First-principles data

Crystal, Case, Theory, Remark, Result
bare Ru(0001) surface, "bis(ethylbenzene)molybdenum adsorbed, 1.01 nm² cell", transition-state theory on rev-vdW-DF2//r2SCAN+rVV10, this method missed its lab check on desorption; a structure isn't fully relaxed; crowded by its periodic images; the adsorbed molecule has a nearly broken bond, Arrhenius Ea for molecular desorption at 250 °C 2.89 eV; log10(k_des/s⁻¹) for molecular desorption at 150 °C -15.9; log10(k_des/s⁻¹) for molecular desorption at 250 °C -9.3; log10(k_des/s⁻¹) for molecular desorption at 350 °C -4.8; log10(k_des/s⁻¹) for molecular desorption at 450 °C -1.7
a-SiO2 with a surface OH coverage of 4.1 per nm², "HfI4 adsorbed on a full inhibitor layer of bis(dimethylamino)dimethylsilane (bound by SiMe2(NMe2)2 + H* → SiC4H12N* + C2H7N; 2.1 per nm²), 1.45 nm² cell", transition-state theory on optB88-vdW//r2SCAN+rVV10, not checked against measurements; one patch of a glass that a learned potential made; the slab has a lower form; with estimated vibrations, Arrhenius Ea for molecular desorption at 250 °C 0.59 eV; log10(k_des/s⁻¹) for molecular desorption at 150 °C 11.5; log10(k_des/s⁻¹) for molecular desorption at 250 °C 12.9
a-Al2O3 with a surface OH coverage of 7.2 per nm², "MoO2Cl2 adsorbed on a full inhibitor layer of trichloro(propyl)silane (bound by Si(nPr)Cl3 + H* → SiC3H7Cl2* + HCl; 2.7 per nm²), less one molecule per cell,, 1.11 nm² cell", transition-state theory on r2SCAN+rVV10, not checked against measurements; one patch of a glass that a learned potential made; the slab has a lower form; with estimated vibrations, "Arrhenius Ea for molecular desorption at 400 °C 1.14 eV; log10 of the pre-exponential for desorption of the adsorbed molecule without reaction, in s⁻¹, at 400 °C 18.3; log10(k_des/s⁻¹) for molecular desorption at 250 °C 7.4; log10(k_des/s⁻¹) for molecular desorption at 400 °C 9.8; log10(k_des/s⁻¹) for molecular desorption at 550 °C 11.4"
a-HfO2 with a surface OH coverage of 6.7 per nm², "HfCl4 adsorbed on a full inhibitor layer of 3-hexyne (bound by hexyne + H* → C6H11*; 2.5 per nm²), 1.19 nm² cell", transition-state theory on optB88-vdW//r2SCAN+rVV10, not checked against measurements; one patch of a glass that a learned potential made; with estimated vibrations, Arrhenius Ea for molecular desorption at 250 °C 1.35 eV; log10(k_des/s⁻¹) for molecular desorption at 150 °C 1.3; log10(k_des/s⁻¹) for molecular desorption at 250 °C 4.4; log10(k_des/s⁻¹) for molecular desorption at 350 °C 6.4
amorphous Si3N4 with surface densities of 4.3 NH2 and 4.3 NH per nm², "SiH3(NSi2H6) adsorbed, 1.16 nm² cell", transition-state theory on rev-vdW-DF2//r2SCAN+rVV10, not checked against measurements; one patch of a glass that a learned potential made; the slab has a lower form, Arrhenius Ea for molecular desorption at 250 °C 0.52 eV; log10(k_des/s⁻¹) for molecular desorption at 150 °C 11.2; log10(k_des/s⁻¹) for molecular desorption at 250 °C 12.4
amorphous MoO3 with 4.1 OH per nm² (a model of molybdenum's native oxide), "tetrakis(dimethylamido)hafnium adsorbed on a full inhibitor layer of aniline (bound by aniline + OH* → C6H6N* + H2O; 2.7 per nm²), less one molecule per cell,, 1.46 nm² cell", transition-state theory on rev-vdW-DF2//r2SCAN+rVV10, not checked against measurements; one patch of a glass that a learned potential made; with estimated vibrations, Arrhenius Ea for molecular desorption at 250 °C 1.35 eV; log10(k_des/s⁻¹) for molecular desorption at 150 °C 4.4; log10(k_des/s⁻¹) for molecular desorption at 250 °C 7.5; log10(k_des/s⁻¹) for molecular desorption at 350 °C 9.5
amorphous Ta2O5 with 4.7 OH per nm², "MoO2Cl2 adsorbed on a full inhibitor layer of trimethoxy(propyl)silane (bound by Si(nPr)(OMe)3 + H* → SiC5H13O2* + CH4O; 1.6 per nm²), less one molecule per cell,, 1.27 nm² cell", transition-state theory on r2SCAN+rVV10, not checked against measurements; one patch of a glass that a learned potential made; the slab has a lower form; with estimated vibrations, "Arrhenius Ea for molecular desorption at 400 °C 1.15 eV; log10 of the pre-exponential for desorption of the adsorbed molecule without reaction, in s⁻¹, at 400 °C 17.8; log10(k_des/s⁻¹) for molecular desorption at 250 °C 6.7; log10(k_des/s⁻¹) for molecular desorption at 400 °C 9.2; log10(k_des/s⁻¹) for molecular desorption at 550 °C 10.7"
"TiN (100), bare", "butylphosphonic acid adsorbed, 1.16 nm² cell", transition-state theory on rev-vdW-DF2//r2SCAN+rVV10, not checked against measurements; the adsorbed molecule has all but reacted, Arrhenius Ea for molecular desorption at 250 °C 1.36 eV; log10(k_des/s⁻¹) for molecular desorption at 150 °C 4.8; log10(k_des/s⁻¹) for molecular desorption at 250 °C 7.9; log10(k_des/s⁻¹) for molecular desorption at 350 °C 10.0; log10(k_des/s⁻¹) for molecular desorption at 450 °C 11.4
"monoclinic ZrO2(-111), hydroxylated (4.5 bridging OH per nm²)", "MoO2Cl2 adsorbed on a full inhibitor layer of ethanol (bound by EtOH + OH* → C2H5O* + H2O; 4.5 per nm²), less one molecule per cell,, 1.33 nm² cell", transition-state theory on optB88-vdW//r2SCAN+rVV10, not checked against measurements; with estimated vibrations, Arrhenius Ea for molecular desorption at 400 °C 1.84 eV; log10(k_des/s⁻¹) for molecular desorption at 250 °C 0.9; log10(k_des/s⁻¹) for molecular desorption at 400 °C 4.9; log10(k_des/s⁻¹) for molecular desorption at 550 °C 7.4
a-TiO2 with a surface OH coverage of 4.1 per nm², "bis(acetylacetonato)dioxomolybdenum adsorbed, 1.46 nm² cell", transition-state theory on HSE06-D3(BJ)//r2SCAN+rVV10, "not checked against measurements; a lower, reacted state exists; one patch of a glass that a learned potential made", Arrhenius Ea for molecular desorption at 250 °C 1.84 eV; log10(k_des/s⁻¹) for molecular desorption at 150 °C -1.3; log10(k_des/s⁻¹) for molecular desorption at 250 °C 2.9; log10(k_des/s⁻¹) for molecular desorption at 350 °C 5.7; log10(k_des/s⁻¹) for molecular desorption at 450 °C 7.7
bare W(110) surface, "dichlorobis(cyclopentadienyl)hafnium adsorbed on a full inhibitor layer of butanethiol (bound by BuSH → C4H9* + S* + ½ H2; 2.7 per nm²), less one molecule per cell,, 1.48 nm² cell", transition-state theory on r2SCAN+rVV10, "not checked against measurements; the inhibitors move aside, over an unknown barrier; with estimated vibrations", "Arrhenius Ea for molecular desorption at 250 °C 0.97 eV; log10 of the pre-exponential for desorption of the adsorbed molecule without reaction, in s⁻¹, at 250 °C 18.8; log10(k_des/s⁻¹) for molecular desorption at 150 °C 7.2; log10(k_des/s⁻¹) for molecular desorption at 250 °C 9.4; log10(k_des/s⁻¹) for molecular desorption at 350 °C 10.9"
"AlN(0001) fully covered by NH2 and NH3 in a 3:1 ratio, one per top Al site", "MoO2Cl2 adsorbed, 1.00 nm² cell", transition-state theory on r2SCAN+rVV10, not checked against measurements; includes a surface proton's move; the polar slab has an unscreened field, "Arrhenius Ea for molecular desorption at 250 °C 0.79 eV; log10 of the pre-exponential for desorption of the adsorbed molecule without reaction, in s⁻¹, at 250 °C 19.3; log10(k_des/s⁻¹) for molecular desorption at 150 °C 9.9; log10(k_des/s⁻¹) for molecular desorption at 250 °C 11.7; log10(k_des/s⁻¹) for molecular desorption at 350 °C 12.9"
bare Mo(110), "bis(acetylacetonato)dioxomolybdenum adsorbed on a full inhibitor layer of acetic acid (bound by AcOH → C2H3O* + O* + ½ H2; 3.9 per nm²), less one molecule per cell,, 1.54 nm² cell", transition-state theory on r2SCAN+rVV10, not checked against measurements; with estimated vibrations, "Arrhenius Ea for molecular desorption at 250 °C 3.86 eV; log10 of the pre-exponential for desorption of the adsorbed molecule without reaction, in s⁻¹, at 250 °C 22.2; log10(k_des/s⁻¹) for molecular desorption at 150 °C -23.9; log10(k_des/s⁻¹) for molecular desorption at 250 °C -15.0; log10(k_des/s⁻¹) for molecular desorption at 350 °C -9.1"
"Si(100)-2×1:H, with a single H on every dimer atom", "bis(ethylcyclopentadienyl)ruthenium adsorbed on a full inhibitor layer of butylphosphonic acid (bound by BuPO3H2 + H* → PC4H10O3* + H2; 5.1 per nm²), less one molecule per cell,, 1.18 nm² cell", transition-state theory on r2SCAN+rVV10, not checked against measurements; with estimated vibrations, "Arrhenius Ea for molecular desorption at 250 °C 0.65 eV; log10 of the pre-exponential for desorption of the adsorbed molecule without reaction, in s⁻¹, at 250 °C 18.2; log10(k_des/s⁻¹) for molecular desorption at 150 °C 10.5; log10(k_des/s⁻¹) for molecular desorption at 250 °C 12.0; log10(k_des/s⁻¹) for molecular desorption at 350 °C 13.0"
bare Cu(111) surface, "MoF6 adsorbed, 0.88 nm² cell", transition-state theory on optB88-vdW//r2SCAN+rVV10, not checked against measurements, Arrhenius Ea for molecular desorption at 250 °C 0.95 eV; log10(k_des/s⁻¹) for molecular desorption at 150 °C 4.1; log10(k_des/s⁻¹) for molecular desorption at 250 °C 6.3; log10(k_des/s⁻¹) for molecular desorption at 350 °C 7.7; log10(k_des/s⁻¹) for molecular desorption at 450 °C 8.7
bare C54-TiSi2(001) slab, "HfCl4 adsorbed on a full inhibitor layer of trimethoxy(propyl)silane (bound by Si(nPr)(OMe)3 → SiC5H13O2* + CH3O*; 1.3 per nm²), 1.57 nm² cell", transition-state theory on r2SCAN+rVV10, not checked against measurements; the slab has a lower form; with estimated vibrations, "Arrhenius Ea for molecular desorption at 250 °C 1.23 eV; log10 of the pre-exponential for desorption of the adsorbed molecule without reaction, in s⁻¹, at 250 °C 17.6; log10(k_des/s⁻¹) for molecular desorption at 150 °C 2.9; log10(k_des/s⁻¹) for molecular desorption at 250 °C 5.7; log10(k_des/s⁻¹) for molecular desorption at 350 °C 7.6"